Task: estimate the DFT (r2SCAN) result for a Ga atom (bonded to 4 O; 3.30 Å from the defect) at interstitial H (charge -1; as H on metal; nearest metals Ga at 1.6 Å, Ga at 2.3 Å, Ga at 2.4 Å, Ga at 2.9 Å and In at 3.2 Å) in non-crystalline In-Ga oxide of metal composition In:Ga = 1:5 (remark: such values missed their lab check; a learned potential made the glass; usually not the lowest form at this charge).
Answer: ⁷¹Ga NMR quadrupolar coupling parameter C_Q 15.4 MHz and η<sub>Q</sub> 0.76

Task: estimate the RPBE on r²SCAN+rVV10 geometries result for a shorted capacitor of polar (Pca21) ZrO2 (001) between Mo(110) electrodes (8 cation planes thick, bcc Mo strained to fit the film, abrupt single-domain model, polarization counted from cubic fluorite, with 1/2 O removed for each outermost cation at its top interface, at the top electrode) (remark: the same calculation in r2SCAN+rVV10 missed its lab check; includes any change in the interface's bonding).
Answer: change in electron barrier height on polarisation reversal (pointing away from the electrode minus towards it) 0.27 eV

Q: What does PBE0-D3(BJ)/SMD//B3LYP-D4 give for the aqueous cleavage of the Sc-O bond of Sc(OH)2(H2O)-OSi(OH)3 (a cluster model of a silicate of Sc) by OH⁻ (3 further explicit waters, etchant at 1 mol/L, hydrolysis) (remark: this method missed its lab check; the change with temperature is unreliable; the metal has fewer neighbors than in many solids, so may react far more easily than its film; the metal may hold too few waters; ωB97M-V's barriers on metals are below measured ones; forms with a further bridge, which can be much lower, were left out)?
A: The log10 of the reaction rate per bond in 1/s from the Eyring equation at 80 °C with 1 M etchant is 6.5.

Q: What does DFT (r2SCAN) give for wurtzite ZnO doped with 8.33% Cd on the cation sites ((0001)-oriented film at -1% biaxial strain, single Zn<sub>44</sub>Cd<sub>4</sub>O<sub>48</sub> special quasirandom structure, monodomain) (remark: the same calculation in r2SCAN+rVV10 missed its lab check)?
A: The d<sub>33</sub>,f along the film normal is 5.17 pm/V.

Task: estimate the transition-state theory on RPBE//r²SCAN+rVV10 result for the reaction GeCl4(g) + H* → GeCl3* + HCl(g) (exchange with a surface group; the two bonds swap partners) at a surface Si atom on hydrogen-terminated Si(111) surface (in-plane supercell area 1.15 nm²) (remark: not checked against measurements).
Answer: log10 r (r in s⁻¹ per free site), from the gas phase at 1 Torr and 400 °C -18.2, log10 r (r in s⁻¹ per free site), from the gas phase at 1 Torr and 600 °C -13.4, log10 r (r in s⁻¹ per free site), from the gas phase at 1 Torr and 800 °C -10.3 and log10 r (r in s⁻¹ per free site), from the gas phase at 1 Torr and 1000 °C -8.1

Task: estimate the hybrid DFT (HSE06) result for silver at the gallium position in beta-Ga<sub>2</sub>O<sub>3</sub> (charge +1, spin 1/2, on the Ga site with 6 O at a mean 2.00 Å, about C1 symmetry, nucleus: Ga with 4 O at 1.83 to 1.85 Å, 1.85 Å from the atom with the most spin) (remark: the isotropic part lacks core polarization).
Answer: ⁶⁹Ga principal hyperfine coupling constant (smallest in magnitude) -31.5 MHz, gallium-69 hyperfine parameter along the principal axis of second-strongest coupling -39.1 MHz and ⁶⁹Ga A-tensor eigenvalue of largest magnitude -39.5 MHz

Q: What does DFT (r2SCAN) give for F on O's site next to interstitial H in MgO (Fm-3m) (charge 0, C3v symmetry, local vibrational mode: the 2nd highest of 2)?
A: The H→D isotope shift of the defect's harmonic vibrational frequency is -380.3 1/cm and the harmonic isotopic frequency ratio ω_H/ω<sub>D</sub> (D substituted for the H atom of the defect) is 1.378.

Q: What does DFT (r2SCAN) give for ZnO (space group P6_3mc) doped with 5.9×10²⁰ cm⁻³ of Y replacing 1.39% of the Zn atoms (periodic charge-neutral doping, pristine r2SCAN lattice constants, SOC not included) (remark: the same calculation in HSE06 missed its lab check)?
A: The theoretical dopant-induced band-gap change ΔE<sub>g</sub> between host-derived band edges is 0.023 eV.

Task: estimate the r²SCAN on r²SCAN+rVV10 geometries result for a C atom (bonded to 2 H, C and S) of intact adsorbed EtSH on p(2×2) asymmetric-dimer phase of clean Si<sub>0.5</sub>Ge<sub>0.5</sub>(100) (adsorbed at a surface density of 0.82 × 10¹⁴ per cm²) (remark: one random arrangement of the alloy).
Answer: ground-state partial charge on C from Bader analysis -0.09 e

Q: What does transition-state theory on r²SCAN+rVV10 give for the reaction N-WCl4* + N2H4 → N-WCl3(NHNH2)* + HCl (co-reactant's ligand exchange; following N-H* + WCl5 → N-WCl4* + HCl; the grafted W is bonded to one N of the surface; one surface proton has also moved) on β-Si<sub>3</sub>N<sub>4</sub>(0001) bearing 6.0 NH<sub>2</sub> groups and 6.0 NH groups per nm² (in-plane supercell area 1.50 nm²) (remark: this method missed its lab check on barriers; a lower path may exist; the products lie above the transition state)?
A: The log10 r (r in s⁻¹ per free site), from the gas phase at 1 Torr and 200 °C is 1.3, the log10 r (r in s⁻¹ per free site), from the gas phase at 1 Torr and 300 °C is 1.4, the log10 r (r in s⁻¹ per free site), from the gas phase at 1 Torr and 400 °C is 1.6, the log10 of the rate constant in s⁻¹ from the adsorbed state at 100 °C is -1.1, the log10 of the rate constant in s⁻¹ from the adsorbed state at 200 °C is 2.0 and the log10 of the rate constant in s⁻¹ from the adsorbed state at 300 °C is 4.0.

Task: estimate the DD-r²SCAN result for platinum at the aluminum position in α-Al<sub>2</sub>O<sub>3</sub> (overall spin moment 1 μB when the defect charge is +2, 0 μB when it is +1) (remark: such values missed their lab check).
Answer: Franck–Condon energy E<sub>FC</sub> in final charge state +2, from the ground-state geometry of initial charge state +1 1.01 eV, Huang–Rhys factor S for relaxation in charge state +2 from the geometry of charge state +1 15, effective mode energy in charge state +2, one-dimensional +2/+1 configuration coordinate 53 meV, Franck–Condon energy E<sub>FC</sub> in final charge state +1, from the ground-state geometry of initial charge state +2 1.30 eV, Huang–Rhys factor S for relaxation in charge state +1 from the geometry of charge state +2 18 and effective mode energy in charge state +1, one-dimensional +2/+1 configuration coordinate 61 meV

Task: estimate the DFT (r2SCAN) result for interstitial H in 2H-WS2 (P63/mmc) (net spin 0 μB at charge +1 and 1 μB at charge 0, in a metastable form at charge +1) (remark: such energies were too low in their lab check).
Answer: vertical photoionization energy for electron emission from charge state 0 0.98 eV and vertical optical emission energy, defect to valence band, charge 0 before capture 0.11 eV